| Crystal | System | Theory | Remark | Energy of the transition state less that on the clean surface, both relative to the gas [eV] |
|---|---|---|---|---|
| the reaction MoHCp(CO)3* + H* → MoH(CO)3* + CpH* on Mo(110) precovered with 11.4 H per nm² | 1.75 nm² cell | rev-vdW-DF2 | this method missed its lab check on clean surfaces' barriers; the barrier may be far too high, as the path may not begin at the reactant's lowest pose; the path's real top is probably higher; only an estimate, as no saddle converged; the clean surface's cell may differ in width; the clean surface's value is doubtful | 1.72 |
| reaction Ru(Me-amd)2(CO)2* → Ru(Me-amd)2(CO)* + CO* on Ru(10-15) precovered with 1.8 Me-amd per nm² | 1.69 nm² cell, Me-amd: N,N'-dimethylacetamidinate | r2SCAN+rVV10//rev-vdW-DF2 | the same calculation in rev-vdW-DF2 missed its lab check on clean surfaces' barriers; it binds differently on the clean surface | 1.69 |